Computed values

[PET-MAD-S 1.6 (machine-learned potential)] trigonal C1 N2 Nb2 Ta1 in No. 156, W on the Nb site (next to 6 N), 1/8 substitution: substitution energy = 1.76 eV
[PET-OMat-S (machine-learned potential)] orthorhombic Cd1 S1 Se1 Zn1 in No. 25, Al on the Cd site, 1/8 substitution: substitution energy = -0.26 eV
[r²SCAN+rVV10] orthorhombic Hf1 O8 Sn3 in No. 47, Ga on the Sn site (site 2 of 3), 1/6 substitution (remark: doubtful: it includes the strain energy of another functional's geometry): substitution energy = 2.04 eV
[MACE-MPA-0+D3(BJ) (machine-learned potential)] SbSeI in Pnma, Bi substituting for Se, 1 in 8: substitution energy = 0.98 eV
[rVV10] monoclinic As2 S3 in No. 12, C on the As site (6-fold site), 1/12 substitution (remark: doubtful): substitution energy = 2.55 eV
[r²SCAN] hexagonal S4 V1 W1 in No. 187, Ta on the W site, 1/4 substitution (remark: doubtful: it includes the strain energy of another functional's geometry): substitution energy = -0.76 eV
[optB88-vdW] trigonal Pt1 S1 Se5 Sn2 in No. 156, As on the S site, 1/4 substitution: substitution energy = 0.55 eV
[PET-OMat-S (machine-learned potential)] In2GaSb3 in P3m1, Sn substituting for Ga, 1 in 4: substitution energy = 0.32 eV
[PET-OMat-S+D3(BJ) (machine-learned potential)] trigonal Cr1 S2 Se2 W1 in No. 156, As on the S site (next to 3 Cr), (0001)-oriented, in-plane biaxial strain of -2%, 1 of 8 sites doped: substitution energy = 1.49 eV
[GGA-PBEsol] monoclinic C3 Ge2 Sn1 in No. 9, P on the C site (site 2 of 3), 1/18 substitution (remark: doubtful): substitution energy = 1.09 eV
[r²SCAN] rhombohedral Bi1 Rh2 Sb1 Zr2 in No. 160, Se on the Bi site, 1/4 substitution (remark: doubtful: it includes the strain energy of another functional's geometry): substitution energy = 0.43 eV
[SevenNet-l3i5 (machine-learned potential)] monoclinic Ge2 N2 O1 in No. 8, Cl on the O site, 1/6 substitution: substitution energy = 2.51 eV